Calculated properties

crystal, case, theory, remark, result
K + Zr system (two neutral atoms in free space), "lowest electronic state found, head-on collision, by centre-of-mass energy", scalar-relativistic r2SCAN, not checked against measurements; r2SCAN's free Zr atom has a configuration that isn't the lowest in CCSD(T), distance of closest approach (at 1 eV) 2.263 Å; distance of closest approach (at 3 eV) 1.992 Å; distance of closest approach (at 10 eV) 1.684 Å; distance of closest approach (at 30 eV) 1.392 Å; distance of closest approach (at 100 eV) 1.072 Å
H + Mn system (two neutral atoms in free space), "lowest electronic state found, head-on collision, by centre-of-mass energy", scalar-relativistic MP2, "not checked against measurements; less sure, as one determinant describes the pair poorly", distance of closest approach (at 1 eV) 1.192 Å; distance of closest approach (at 3 eV) 1.053 Å
Rh + Bi system (two neutral atoms in free space), "lowest electronic state found, head-on collision, by centre-of-mass energy", scalar-relativistic CCSD(T), "not checked against measurements; lacks spin-orbit coupling, which matters here", distance of closest approach (at 1 eV) 1.965 Å; distance of closest approach (at 3 eV) 1.888 Å; distance of closest approach (at 10 eV) 1.734 Å; distance of closest approach (at 30 eV) 1.535 Å; distance of closest approach (at 100 eV) 1.271 Å
Cl + Pb system (two neutral atoms in free space), "lowest electronic state found, head-on collision, by centre-of-mass energy", scalar-relativistic MP2, "not checked against measurements; lacks spin-orbit coupling, which matters here", distance of closest approach (at 1 eV) 1.861 Å; distance of closest approach (at 3 eV) 1.790 Å; distance of closest approach (at 10 eV) 1.633 Å; distance of closest approach (at 30 eV) 1.415 Å; distance of closest approach (at 100 eV) 1.124 Å
He + Hf system (two neutral atoms in free space), "lowest electronic state found, head-on collision, by centre-of-mass energy", scalar-relativistic ωB97M-V, "not checked against measurements; lacks spin-orbit coupling, which matters here", distance of closest approach (at 1 eV) 1.732 Å; distance of closest approach (at 3 eV) 1.453 Å; distance of closest approach (at 10 eV) 1.181 Å; distance of closest approach (at 30 eV) 0.927 Å; distance of closest approach (at 100 eV) 0.662 Å
an isolated pair of neutral Mg and Re atoms, "lowest electronic state found, head-on collision, by centre-of-mass energy", scalar-relativistic MP2, "not checked against measurements; lacks spin-orbit coupling, which matters here", distance of closest approach (at 3 eV) 1.994 Å; distance of closest approach (at 10 eV) 1.618 Å; distance of closest approach (at 30 eV) 1.311 Å; distance of closest approach (at 100 eV) 1.021 Å
an isolated pair of neutral Ti and Hg atoms, "lowest electronic state found, head-on collision, by centre-of-mass energy", scalar-relativistic r2SCAN, not checked against measurements; r2SCAN's free Ti atom has a configuration that isn't the lowest in CCSD(T), distance of closest approach (at 1 eV) 2.181 Å; distance of closest approach (at 3 eV) 1.986 Å; distance of closest approach (at 10 eV) 1.708 Å; distance of closest approach (at 30 eV) 1.428 Å; distance of closest approach (at 100 eV) 1.124 Å
Ga + Pb system (two neutral atoms in free space), "lowest electronic state found, head-on collision, by centre-of-mass energy", scalar-relativistic Hartree-Fock, not checked against measurements, distance of closest approach (at 300 eV) 0.931 Å; distance of closest approach (at 1000 eV) 0.685 Å; distance of closest approach (at 3000 eV) 0.504 Å
Li + Ni system (two neutral atoms in free space), "lowest electronic state found, head-on collision, by centre-of-mass energy", scalar-relativistic CCSD(T), "not checked against measurements; less sure, as one determinant describes the pair poorly", distance of closest approach (at 3 eV) 1.295 Å; distance of closest approach (at 10 eV) 1.031 Å
an isolated pair of neutral He and Y atoms, "lowest electronic state found, head-on collision, by centre-of-mass energy", scalar-relativistic CCSD(T), not checked against measurements, distance of closest approach (at 1 eV) 1.840 Å; distance of closest approach (at 3 eV) 1.528 Å; distance of closest approach (at 10 eV) 1.223 Å; distance of closest approach (at 30 eV) 0.934 Å; distance of closest approach (at 100 eV) 0.646 Å; distance of closest approach (at 300 eV) 0.4394 Å
Rb + Pb system (two neutral atoms in free space), "lowest electronic state found, head-on collision, by centre-of-mass energy", scalar-relativistic r2SCAN, "not checked against measurements; lacks spin-orbit coupling, which matters here", distance of closest approach (at 1 eV) 2.443 Å; distance of closest approach (at 3 eV) 2.241 Å; distance of closest approach (at 10 eV) 1.909 Å; distance of closest approach (at 30 eV) 1.591 Å; distance of closest approach (at 100 eV) 1.256 Å
Si + Rb system (two neutral atoms in free space), "lowest electronic state found, head-on collision, by centre-of-mass energy", scalar-relativistic MP2, not checked against measurements, distance of closest approach (at 1000 eV) 0.512 Å; distance of closest approach (at 3000 eV) 0.3349 Å